First-principles data

We ran ωB97M-V//r2SCAN+rVV10 on the reaction In* + 3 F* + 2 Si(CH3)3(OCH3)(g) → In vacancy + InF(OCH3)2(g) + 2 SiF(CH3)3(g) at a top In atom (originally bonded to 3 O and 3 F) on fluorinated bixbyite In<sub>2</sub>O<sub>3</sub>(111) with 3.4 F/nm² (simulation cell with a 1.78 nm² cross-section parallel to the surface) (remark: r2SCAN+rVV10 missed its lab check on which materials etch) and found that its overall reaction energy per atom removed is 6.29 eV.
We ran RPBE on r2SCAN+rVV10 geometries on a shorted capacitor of polar (Pca21) Hf0.5Zr0.5O2 (001) on Ti-ended TiN(111) and under Mo(110) (8 cation planes thick, ordered alloy, rock-salt TiN and bcc Mo strained to fit the film, abrupt single-domain model, polarization counted from cubic fluorite, at the top electrode) (remark: the same calculation in r2SCAN+rVV10 missed its lab check; includes any change in the interface's bonding) and found that its change in the electron barrier on polarization switching (pointing away from the electrode minus toward it) is -0.15 eV.
When the reaction GeH3SiH3(g) + H* → GeH3* + SiH4(g) (exchange with a surface group; the molecule's Ge atom gives one of its own H atoms to the leaving group, and takes the surface's) at a surface Si atom on H-saturated Si(001)-(2×1) surface (calculated in a cell of 2.36 square nanometers) is calculated with HSE06-D3(BJ)//r2SCAN+rVV10 with a CCSD(T) cluster correction (remark: not checked against measurements), the adsorption energy before reaction (negative if bound) is -0.49 eV, the reaction energy (from the separated reactants to the separated products) is -0.40 eV, the reaction energy (from the separated reactants to the adsorbed products, before desorption) is -0.61 eV and the desorption energy of the gaseous product is 0.21 eV.
We ran optB88-vdW//rev-vdW-DF2 on CH2OH adsorbed on Mo(321) precovered with 3.0 (CH3)3CN per nm² (1.67 nm² cell) (remark: the same calculation in rev-vdW-DF2 missed its lab check on clean surfaces; the layer has a lower arrangement that the search missed; the search may have missed a lower arrangement of the layer; the clean surface's cell may differ in width) and found that its change in adsorption energy from the clean surface (positive if weaker) is 0.06 eV.